First-principles data

According to ωB97X-D3(BJ), gaseous GeH3(iPr)⁺ (doublet, cation of: isopropylgermane) has a Ge partial atomic charge (Hirshfeld) of 0.50 e, a q_Hirshfeld of each terminal H on the central Ge of 0.00 e, an isopropyl Hirshfeld charge of 0.49 e, a net Hirshfeld spin population at the Ge site of 0.26, a Hirshfeld Nα − Nβ for each terminal H on the central Ge of 0.02 and a Hirshfeld spin population on the isopropyl ligand of 0.68.